Simulation summary

Within LDA on r²SCAN+rVV10 geometries, an isolated slab with 2 metal-atom layers built from bulk ferroelectric Pca21 Hf₀.₅Zr₀.₅O₂ in the (010) orientation (spontaneous polarization along c, Hf/Zr/Hf/Zr plane sequence, top and bottom surfaces each with 2 H₂O added per 27 Å²) (remark: the same calculation in r2SCAN+rVV10 missed its lab check; rough, as the bare film leaves this phase) is found to have a reaction energy per H₂O taken up by the bare film (negative if exothermic) of -1.852 eV. a Pbcn ZrO₂ (101) slab in vacuum (8 cation layers) (3 adsorbed H₂O per face per 41 Å² surface unit cell, indices based on a 5.0 × 5.6 × 5.2 Å unit cell) was studied in r²SCAN+rVV10 (remark: this method missed its lab check; the Pbcn crystal isn't quite a minimum; rough, as the bare film leaves this phase), where its reaction energy per H₂O taken up by the bare film (negative if exothermic) equals -1.203 eV. a rhombohedral HfO₂ (111) slab model (space group R3, No. 146, 5 cation layers, no substrate) (indexing cell: 5.1 × 5.1 × 5.1 Å, positive face: added F⁻, negative face: F replacing O, coverage per face: 1 per 44 Å² cell) was studied in LDA on r²SCAN+rVV10 geometries (remark: not checked against measurements; it may have no barrier to the lower form; rough, as the bare film leaves this phase; only metastable), where its reaction energy per pair of surface charges added to the bare film, consuming HF and releasing H₂O (negative = favorable) equals -2.525 eV. Within HSE06 on r²SCAN+rVV10 geometries, an unsupported (0001) nanosheet of 2 cation layers taken from the wurtzite polymorph of ZnO (P6_3mc) ((2×2) cell, F⁻(ads) on the + face, H⁺(ads) on the − face, 2 of each per 36 Å²) (remark: not checked against measurements; rough, as the bare film leaves this phase) is found to have an E(products) − E(reactants) per pair of charges put on the faces when the bare slab takes up HF of -0.947 eV.